DFT results

r²SCAN+rVV10 predicts that a slab model of the orthorhombic Pca21 ZrO2 (111) surface (free-standing, 3 cation layers) (polar c axis, F⁻ adsorption on the positive face and F-for-O substitution on the negative face, 1 of each per 46 Å² surface cell) (remark: not checked against measurements) has a mean bond length in cation layer 1 (counted from the polarization's positive face) of 2.129 Å, a mean bond length in cation layer 2 (counted from the polarization's positive face) of 2.146 Å and a mean bond length in cation layer 3 (counted from the polarization's positive face) of 2.122 Å.
r²SCAN+rVV10 gives a free-standing (010) film of 2 cation layers cut from polar orthorhombic (Pca21) Hf0.5Zr0.5O2 (polar axis c, Hf and Zr in alternate planes, in-plane lattice relaxed, with areas as cut, bare) (remark: not checked against measurements; the film left that phase as it relaxed, and what it became depends on the search) a mean bond length in cation layer 1 (counted from the surface, mean of both faces) of 2.070 Å.
r²SCAN+rVV10 predicts that a substrate-free HfO2 film 5 cation layers thick, cut parallel to the (110) plane of the cubic Fm-3m crystal (no adsorbates, symmetry imposed) (remark: not checked against measurements; keeps its phase only while its symmetry is held) has a mean bond length in cation layer 1 (counted from the surface, mean of both faces) of 2.107 Å, a mean bond length in cation layer 2 (counted from the surface, mean of both faces) of 2.184 Å and a mean bond length in cation layer 3 (counted from the surface, mean of both faces) of 2.182 Å.
r²SCAN+rVV10 predicts that a freestanding anatase (I41/amd) TiO2 (001) slab with 6 cation layers (2×2 supercell, 3 HCl adsorbed on each surface per 57 Å² cell) (remark: not checked against measurements; sensitive to the arrangement of H) has a mean bond length in cation layer 1 (counted from the face with the higher vacuum level) of 1.974 Å, a mean bond length in cation layer 2 (counted from the face with the higher vacuum level) of 1.943 Å, a mean bond length in cation layer 3 (counted from the face with the higher vacuum level) of 1.945 Å, a mean bond length in cation layer 4 (counted from the face with the higher vacuum level) of 1.945 Å, a mean bond length in cation layer 5 (counted from the face with the higher vacuum level) of 1.945 Å and a mean bond length in cation layer 6 (counted from the face with the higher vacuum level) of 1.968 Å.